Computed values

H-terminated Si(111), reaction GeCl4(g) + H* → GeCl3* + HCl(g) (exchange with a surface group; the two bonds swap partners) at a surface Si atom, 1.15 nm² cell by r2SCAN+rVV10 (remark: not checked against measurements) → adsorption energy before reaction (negative if bound) -0.27 eV, overall reaction energy, from separated reactants to separated products -0.13 eV, pre-desorption reaction energy, from separated reactants to adsorbed products -0.36 eV, E_des of the gaseous product 0.23 eV
(101) face of α-cristobalite (SiO₂) bearing 4.9 single silanols (≡Si–OH) per square nanometre, reaction O-SiH(NMe2)2* + glycol → O-SiH(NMe2)(OCH2CH2OH)* + HNMe2 (co-reactant's ligand exchange; following O-H* + SiH(NMe2)3 → O-SiH(NMe2)2* + HNMe2; the grafted Si is bonded to one O of the surface), 1.63 nm² cell by rev-vdW-DF2//r2SCAN+rVV10 (remark: not checked against measurements) → reactant adsorption energy (negative if bound) -1.01 eV, energy of the separated products relative to the separated reactants -0.51 eV, energy of the separated products relative to the separated reactants for the best site identified -0.86 eV, pre-desorption reaction energy E_rxn (vs. separated reactants) -1.29 eV, desorption energy E_des of the gaseous product 0.79 eV
fluorinated α-Al₂O₃(0001) with 10.2×10¹⁴ F/cm², ligand transfer F* + SnCl4 → Cl* + SnFCl3, which hands Cl to a top Al atom (originally bonded to 2 O and 2 F), 1.37 nm² cell by RPBE//r2SCAN+rVV10 (remark: not checked against measurements; the starting site has a lower form) → adsorption energy before reaction (negative if bound) 0.33 eV, net reaction energy including product desorption, relative to the separated reactants 0.55 eV, energy of the adsorbed product state with respect to the separated reactants 0.80 eV, desorption energy (E_des) of the gas-phase product -0.25 eV
Si0.5Ge0.5(100), with OH on each dimer's Si and H on its Ge, on alternate sides of the row, etch step (*GeH)(*Si)2Si(OH) + HCl(g) → (*GeH)(*Si)SiCl(OH) + *SiH (HCl breaking the Si-Si back bond), at a site where one Si atom starts bonded to O at 1.66, Si at 2.35, Si at 2.37, Ge at 2.47 Å, 1.22 nm² cell by r2SCAN+rVV10 (remark: not checked against measurements; one random arrangement of the alloy) → adsorption energy before reaction (negative if bound) -0.47 eV, energy change from the separated reactants to the product -0.67 eV
bare InP(111)A-(2×2), reaction Sb(CH3)3(g) → Sb(CH3)2* + CH3* (dissociative adsorption; Sb(CH3)2 goes to the P atom and CH3 to the In atom) at two bonded surface atoms (bare In and bare P), 1.80 nm² cell by r2SCAN+rVV10 (remark: not checked against measurements) → adsorption energy before reaction (negative if bound) -0.75 eV, energy change on going from the separated reactants to the product -0.11 eV, reaction energy for the lowest-energy site found, from separated reactants to product -0.72 eV
MgF₂ surface with (110) orientation, ligand transfer F* + HBr → Br* + HF, which hands Br to a top Mg atom (originally bonded to 5 F), 1.58 nm² cell by RPBE//r2SCAN+rVV10 (remark: not checked against measurements) → adsorption energy before reaction (negative if bound) -0.24 eV
H-passivated Ge(100)-(2×1), each dimer atom bonded to one H, reaction Ge-H* + Hf(NEtMe)4 → Ge-NEtMe* + HfH(NEtMe)3 (ligand's swap with surface hydrogen), 1.28 nm² cell by HSE06-D3(BJ)//r2SCAN+rVV10 (remark: not checked against measurements) → adsorption energy before reaction (negative if bound) -1.05 eV, overall reaction energy, from separated reactants to separated products 0.71 eV, pre-desorption reaction energy, from separated reactants to adsorbed products -0.33 eV, E_des of the gaseous product 1.04 eV
glassy HfOF₂, ligand transfer F* + SiHCl(CH3)2 → Cl* + SiHF(CH3)2, which hands Cl to a top Hf atom (originally bonded to 6 F), 1.39 nm² cell by rev-vdW-DF2//r2SCAN+rVV10 (remark: not checked against measurements; one site of one small amorphous model) → adsorption energy before reaction (negative if bound) -0.74 eV, net reaction energy including product desorption, relative to the separated reactants -0.09 eV, energy of the adsorbed product state with respect to the separated reactants -0.61 eV, desorption energy (E_des) of the gas-phase product 0.52 eV